Simulation summary

Formula & Space group & Functional & Calculated energy band gap [eV] & measured \\
\hline
ScBr2Cl & C2/m & HSE06 & 4.1 & - \\
AlSiTe3 & R-3 & HSE06 & 1.9 & - \\
CaIrO3-type Al2O3 & Cmcm & r2SCAN & 5.6 & Al2O3 (phase not stated): band gap 8.7 eV \\
Cr2SiO4 & Fddd & r2SCANh & 3.5 & - \\